Computed values

vacancy-compensated Ca-doped Pca2₁ Hf0.5Zr0.5O2, Ca on 3.12% of cation sites and vacancies on 1.56% of O sites, (111) film, +2% biaxial strain, one Zr16Hf15CaO63 SQS
functional: r2SCAN+rVV10
average transverse effective charge Z*T of Ca: 2.52 e
average transverse effective charge Z*T of Hf: 5.22 e
average transverse effective charge Z*T of Zr: 5.30 e
average transverse effective charge Z*T of O: -2.63 e